Task: estimate the r2SCAN meta-GGA result for an ordered alloy with scandium at a site fraction x = 1/16 on the ruthenium sublattice of Ru in No. 194 (electrically neutral P-6m2 cell of Ru15Sc, tensile test along [0001], fully relaxed apart from the imposed strain) (remark: run without spin, though a magnetic state lies lower at the highest stress).
Answer: E_strain at tensile strain ε = 15% 281.7 meV atom⁻¹ and E_strain at tensile strain ε = 17.5% 343.9 meV atom⁻¹

Task: estimate the RPBE ΔSCF on r2SCAN+rVV10 geometries result for a Cl atom (in ClMoO2; bonded to Mo) of reacted MoO2Cl2 (split into ClMoO2 (on Ni) and Cl (on Ni)) on bare Ni(111) slab (surface coverage 1.20 nm⁻²) (remark: its lab check passed, but had no case like this; other products may be lower).
Answer: binding energy of the Cl 2p3/2 photoemission line (zero at the Fermi level, calibrated using one measured line) 198.48 eV